Calculated properties

V5Pd (space group P4/mmm); PET-OMAD-S (machine-learned potential); elastic constant C44 25.51 GPa; VRH Poisson's ratio 0.405; v_L (polycrystal) 5.541 km s⁻¹; speed of sound (shear waves, polycrystal) 2.211 km s⁻¹; elastic-constant Debye temperature T_D 315.4 K
Sr2CoO3H (space group Immm); rMS-RPBEl (remark: doubtful: it includes the strain energy of another functional's geometry); E_f -1.70 eV per atom
TiVS2 (space group P-3m1); GGA-PBEsol; cell volume per atom 13.5 Å3/atom
Fe2RhCo2NiGa2 (space group P-4m2); SevenNet-l3i5 (machine-learned potential); E_f -0.29 eV per atom
La4CoBi2 (space group P2_1/m); HSE12; calculated energy band gap 0.00 eV
TiWMoCo (space group Imm2), +1% [010] uniaxial strain, lateral dimensions fixed; GGA-PBEsol; average nearest-neighbor distance 2.638 Å; minimum first-shell coordination distance d_min of W 2.628 Å; longest W–X distance (X = first-shell neighbor) 3.130 Å
Cu4Ni (space group I4/mmm); DFT-LDA; E_f 0.00 eV per atom
Al2InGa5As7Sb (space group Pm), -1% uniaxial strain along [001]; GGA-PBEsol; strain energy 0.877 meV/atom; σ (uniaxial, tension positive) -1.114 GPa
MgPb3SnTe5 (space group R-3m), R3m order with 14% unlike pairs; r2SCAN meta-GGA; ρ 7.125 g/cm³; average nearest-neighbor distance 3.172 Å; a-axis lattice constant 4.516 Å; unit-cell edge length c 111.0 Å
ordered TiIn0.5Al0.5 (space group P4/mmm), +1.6% (100) biaxial strain; HSE06 hybrid DFT; density of states within about 0.2 eV of the Fermi energy 0.546 states/eV per atom; average Fermi velocity 4.320 10⁵ m/s; strain energy 6.029 meV/atom; mean biaxial stress (tension positive) 3.316 GPa
Ag4Ga3 (space group I4mm); r2SCAN meta-GGA (remark: doubtful); density of states within about 0.2 eV of the Fermi energy 0.368 states/eV per atom
V3CAs (space group Cmcm); r2SCAN meta-GGA; E_f -0.62 eV per atom
BaAu2SiS3Se (space group P1), 50% unlike-species pairs, P1 ordering; HSE06 hybrid DFT; cell volume per atom 25.8 Å3/atom
FeMoO3F2 (space group Cmcm); r2SCAN meta-GGA; magnetic moment per atom 0.00 μB per atom
RuCo3GeSi3 (space group R3), -3% biaxial strain in the (0001) plane; DFT-LDA; magnetic moment per atom 0.00 μB per atom
GdFeO3-type SRO, +3.38% shear, axes [010] and [100]; MACE-MPA-0 (machine-learned potential); strain energy 2.702 meV/atom; shearing stress (τ) 2.032 GPa
FeIn (space group P6/mmm), two-up, one-down spin sequence; r2SCAN meta-GGA (remark: doubtful); energy relative to the FM-initialized state 252.3 meV per Fe atom
WPtS2Se2 (space group Pm); r²SCAN+D3(BJ); calculated energy band gap 0.00 eV
SnPbGe2 (space group Cm); r2SCAN meta-GGA; ρ 6.478 g/cm³; average nearest-neighbor distance 2.682 Å
TiNbSi4 (space group C2/m), +3% (001) biaxial strain; MACE-MPA-0 (machine-learned potential); cell volume per atom 15.1 Å3/atom
ZrTaCoSi2 (space group I-4m2); DFT-LDA; magnetic moment per atom 0.25 μB per atom
RbHg2InTe4 (space group I222); GGA-PBEsol; orientationally averaged effective hole mass (harmonic average) 0.868 m_0; modulus of rigidity (Hill average) 7.78 GPa; E_Hill 19.94 GPa; VRH Poisson's ratio 0.282; v_L (polycrystal) 2.025 km s⁻¹
CsVAs2Se7 (space group C2), on the lattice of CsVAs2S7; OFR2; calculated energy band gap 0.00 eV
Ca2H3Br (space group P-3m1), uniaxial strain ε = +1.6% along [0001]; DFT-LDA; cell volume per atom 14.0 Å3/atom